Computed values

| crystal | symmetry | system | functional | remark | ΔE_sub [eV] |
|---|---|---|---|---|---|
| InGaZnO4 | R3m | Li substituting for Ga, 1 in 7 | DFT (PBEsol) | - | 3.3 |
| hexagonal WSi₂ | - | Na-on-W substitution (Na_W), 1 in 9 | DFT (r2SCAN) | - | 3.3 |
| ordered Cd₀.₅Zn₀.₅Te | P4̄m2 | Hg-on-Zn substitution (Hg_Zn), 1 in 8 | PET-OMat-S (machine-learned potential) | - | 0.6 |
| AgIn₃Sb₂Te₂ | P4̄m2 | Al-on-In substitution (Al_In) (next to 2 Sb and 2 Te), 1 in 12 | DFT (LDA) | doubtful: it includes the strain energy of another functional's geometry | -0.2 |
| Au7In3 | P-3c1 | Cu substituting for Au (next to 7 Au and 3 In), 1 in 42 | DFT (r2SCAN) | - | 0.1 |
| ordered In₀.₆Al₀.₄P | C2/m | Cd-on-Al substitution (Cd_Al), 1 in 6 | optB86b-vdW | doubtful: it includes the strain energy of another functional's geometry | 1.1 |
| open-framework Si (Si24) | Cmcm | substitutional Cl atom (Cl_Si) (site 1 of 3), 1 in 60 | r²SCAN+rVV10 | - | 1.9 |
| K₃NO₃ | I4cm | S-on-O substitution (S_O) (6-fold site), 1 in 12 | DFT (r2SCAN) | doubtful | 0.5 |
| Cs₃YF₆ | P1̄ | Cl-on-F substitution (Cl_F) (site 1 of 3), 1 in 18 | hybrid DFT (HSE06) | - | 1.8 |
| delafossite AgAlO₂ | R3̄m | P-on-O substitution (P_O), 1 in 26 | MACE-MPA-0 (machine-learned potential) | - | 5.9 |
| Li₂SiO₃ | Cmc2₁ | Al-on-Si substitution (Al_Si), 1 in 6 | DFT (r2SCAN) | - | 2.6 |
| stannite Cu₂HgSnTe₄ | - | Ge-on-Sn substitution (Ge_Sn), 1 in 4 | DFT (PBEsol) | - | 0.3 |
| hexagonal ZrP | - | Hf-on-Zr substitution (Hf_Zr), 1 in 16 | SCAN | doubtful: it includes the strain energy of another functional's geometry | 0.3 |
| tetragonal BaO₂ | I4/mmm | Si-on-O substitution (Si_O), 1 in 16 | DFT (LDA) | doubtful: it includes the strain energy of another functional's geometry | 4.9 |
| orthorhombic CaGe₂O₅ | - | Bi-on-Ca substitution (Bi_Ca), 1 in 4 | DFT (LDA) | doubtful: it includes the strain energy of another functional's geometry | 6.3 |
| Rb₂AgBr₃ | Pnma | Hg-on-Ag substitution (Hg_Ag), 1 in 8 | DFT (r2SCAN) | doubtful: a missing or small moment may come from starting with too little spin, or none | 0.9 |
| TiPdGe | P31m | Mn-on-Ti substitution (Mn_Ti), 1 in 9 | hybrid DFT (HSE06) | doubtful: the cell isn't fully relaxed | 0.9 |
| Ta5Nb3C2N2 | P3m1 | V substituting for Nb (site 1 of 3), 1 in 12 | SevenNet-0 (machine-learned potential) | - | 0.4 |
| MgSc2CSn | P2/m | Ca substituting for Mg, 1 in 6 | hybrid DFT (HSE06) | - | 0.2 |
| YCuOSe | P4/nmm | Zn-on-Cu substitution (Zn_Cu), 1 in 8 | hybrid DFT (HSE06) | doubtful: it includes the strain energy of another functional's geometry | 1.6 |
| MgScInS₄ | Imma | Se-on-S substitution (Se_S) (next to 1 In, 2 Mg and 1 Sc), 1 in 16 | DFT (PBEsol) | - | 0.4 |
| AgCu₂PS₄ | Pmn2₁ | Au-on-P substitution (Au_P), 1 in 4 | PET-OMat-S (machine-learned potential) | - | 2.5 |
| Ta₂S₃ | P6₃22 | Nb-on-Ta substitution (Nb_Ta) (site 1 of 3), 1 in 24 | r²SCAN+SOC | doubtful: it includes the strain energy of another functional's geometry | -0.3 |
| MgPd₉Cu₂ | P4/mmm | Ag-on-Cu substitution (Ag_Cu), 1 in 8 | hybrid DFT (HSE06) | - | 0.3 |